Computed values

Y2Ga2AlN5 in R3m, #160 by HLE16 -> electron band mass 0.27 mₑ